Formula & Space group & System & Functional & Result \\
\hline
Sn$_{2}$TiBa$_{3}$O$_{9}$ & P-3m1, #164 & tin-119 Mössbauer spectra & r²SCAN & isomer shift (IS) at the Sn site relative to CaSnO$_{3}$ or SnO$_{2}$ 0.07 mm/s; Sn Mössbauer ΔE$_{Q}$ 0.02 mm/s; main component V$_{zz}$ of the EFG tensor at Sn -0.19 ×10²¹ V/m²; tin electric field gradient (EFG) asymmetry parameter 0.00 \\
SnAl$_{3}$Ga$_{2}$Ca$_{5}$ & P-6m2, #187 & tin-119 Mössbauer spectra & r²SCAN & isomer shift (IS) at the Sn site relative to CaSnO$_{3}$ or SnO$_{2}$ 1.90 mm/s; Sn Mössbauer ΔE$_{Q}$ -0.19 mm/s; main component V$_{zz}$ of the EFG tensor at Sn 2.27 ×10²¹ V/m²; tin electric field gradient (EFG) asymmetry parameter 0.00 \\
Sn$_{2}$Ti$_{6}$C & P-3m1, #164 & tin-119 Mössbauer spectra & r²SCAN & isomer shift (IS) at the Sn site relative to CaSnO$_{3}$ or SnO$_{2}$ 1.50 mm/s; Sn Mössbauer ΔE$_{Q}$ -0.05 mm/s; main component V$_{zz}$ of the EFG tensor at Sn 0.58 ×10²¹ V/m²; tin electric field gradient (EFG) asymmetry parameter 0.00 \\
SnAu$_{3}$La$_{4}$ & Pmm2, #25 & tin-119 Mössbauer spectra & r²SCAN & isomer shift (IS) at the Sn site relative to CaSnO$_{3}$ or SnO$_{2}$ 1.95 mm/s; Sn Mössbauer ΔE$_{Q}$ 0.62 mm/s; main component V$_{zz}$ of the EFG tensor at Sn -7.24 ×10²¹ V/m²; tin electric field gradient (EFG) asymmetry parameter 0.50 \\
SnAg$_{8}$Ca$_{3}$ & R3m, #160 & tin-119 Mössbauer spectra & r²SCAN & isomer shift (IS) at the Sn site relative to CaSnO$_{3}$ or SnO$_{2}$ 2.24 mm/s; Sn Mössbauer ΔE$_{Q}$ -0.02 mm/s; main component V$_{zz}$ of the EFG tensor at Sn 0.22 ×10²¹ V/m²; tin electric field gradient (EFG) asymmetry parameter 0.00 \\
Rh2SnAs & P21/m & 119Sn Mössbauer spectrum & r²SCAN & isomer shift (IS) at the Sn site relative to CaSnO$_{3}$ or SnO$_{2}$ 1.74 mm/s; Sn Mössbauer ΔE$_{Q}$ 0.65 mm/s; main component V$_{zz}$ of the EFG tensor at Sn -7.45 ×10²¹ V/m²; tin electric field gradient (EFG) asymmetry parameter 0.54 \\
Sn$_{2}$Pt$_{9}$Pd & P4/mmm, #123 & tin-119 Mössbauer spectra & r²SCAN & isomer shift (IS) at the Sn site relative to CaSnO$_{3}$ or SnO$_{2}$ 1.26 mm/s; Sn Mössbauer ΔE$_{Q}$ 0.08 mm/s; main component V$_{zz}$ of the EFG tensor at Sn -0.93 ×10²¹ V/m²; tin electric field gradient (EFG) asymmetry parameter 0.00 \\
TlSn2Cl5 & I4/mcm & 119Sn Mössbauer spectrum & r2SCAN+rVV10 & isomer shift (IS) at the Sn site relative to CaSnO$_{3}$ or SnO$_{2}$ 4.03 mm/s; Sn Mössbauer ΔE$_{Q}$ -1.22 mm/s; main component V$_{zz}$ of the EFG tensor at Sn 13.4 ×10²¹ V/m²; tin electric field gradient (EFG) asymmetry parameter 0.79 \\
SnZnAg$_{2}$ & P4/mmm, #123 & tin-119 Mössbauer spectra & r²SCAN & isomer shift (IS) at the Sn site relative to CaSnO$_{3}$ or SnO$_{2}$ 2.22 mm/s \\
La5Sn2Si & Pbam & 119Sn Mössbauer spectrum & r²SCAN & isomer shift (IS) at the Sn site relative to CaSnO$_{3}$ or SnO$_{2}$ 1.85 mm/s; Sn Mössbauer ΔE$_{Q}$ -0.39 mm/s; main component V$_{zz}$ of the EFG tensor at Sn 4.45 ×10²¹ V/m²; tin electric field gradient (EFG) asymmetry parameter 0.64 \\
SrPd2SnSb & P4/nmm & 119Sn Mössbauer spectrum & r²SCAN & isomer shift (IS) at the Sn site relative to CaSnO$_{3}$ or SnO$_{2}$ 1.85 mm/s; Sn Mössbauer ΔE$_{Q}$ 1.00 mm/s; main component V$_{zz}$ of the EFG tensor at Sn -12.1 ×10²¹ V/m²; tin electric field gradient (EFG) asymmetry parameter 0.00 \\
RbScSnCl6 & P312 & 119Sn Mössbauer spectrum & r2SCAN+rVV10 & isomer shift (IS) at the Sn site relative to CaSnO$_{3}$ or SnO$_{2}$ 4.35 mm/s; Sn Mössbauer ΔE$_{Q}$ -0.18 mm/s; main component V$_{zz}$ of the EFG tensor at Sn 2.17 ×10²¹ V/m²; tin electric field gradient (EFG) asymmetry parameter 0.00 \\
BiSnPd$_{2}$ & Pbcm, #57 & tin-119 Mössbauer spectra & r²SCAN & isomer shift (IS) at the Sn site relative to CaSnO$_{3}$ or SnO$_{2}$ 1.97 mm/s; Sn Mössbauer ΔE$_{Q}$ -0.44 mm/s; main component V$_{zz}$ of the EFG tensor at Sn 5.10 ×10²¹ V/m²; tin electric field gradient (EFG) asymmetry parameter 0.55 \\
SnCa$_{2}$S$_{4}$ & Pnma, #62 & tin-119 Mössbauer spectra & r2SCAN+rVV10 & isomer shift (IS) at the Sn site relative to CaSnO$_{3}$ or SnO$_{2}$ 1.25 mm/s; Sn Mössbauer ΔE$_{Q}$ 0.34 mm/s; main component V$_{zz}$ of the EFG tensor at Sn -3.92 ×10²¹ V/m²; tin electric field gradient (EFG) asymmetry parameter 0.44 \\
SnPt$_{2}$Ce & P6$_{3}$/mmc, #194 & tin-119 Mössbauer spectra & r²SCAN & isomer shift (IS) at the Sn site relative to CaSnO$_{3}$ or SnO$_{2}$ 1.59 mm/s; Sn Mössbauer ΔE$_{Q}$ -1.00 mm/s; main component V$_{zz}$ of the EFG tensor at Sn 12.1 ×10²¹ V/m²; tin electric field gradient (EFG) asymmetry parameter 0.00 \\
Sn$_{2}$Y$_{2}$Sr$_{2}$O & I4/mmm, #139 & tin-119 Mössbauer spectra & r²SCAN & isomer shift (IS) at the Sn site relative to CaSnO$_{3}$ or SnO$_{2}$ 1.77 mm/s; Sn Mössbauer ΔE$_{Q}$ 0.20 mm/s; main component V$_{zz}$ of the EFG tensor at Sn -2.35 ×10²¹ V/m²; tin electric field gradient (EFG) asymmetry parameter 0.00 \\